First-principles data

When Fe2Ir [C2/m] is calculated with DFT (r2SCAN), the magnetisation is 2.01 T and the spin polarisation at Fermi level is -30 %. We ran DFT (r2SCAN) on Ca3Pd3Zn [Cmcm] and found that its formation energy is -0.7 eV per atom. We ran hybrid DFT (HSE06) on C11H9CuN2O6P [P-1] and found that its computed least direct gap is 3.69 eV. We ran r2SCAN+rVV10 shifted to the HSE06 gap on C12H6N4 [C2/c] and found that its refractive index at 589 nm (at 25° from c) is 1.59, its refractive index at 589 nm (at 35° from a) is 1.86 and its refractive index at 589 nm (along b) is 1.91.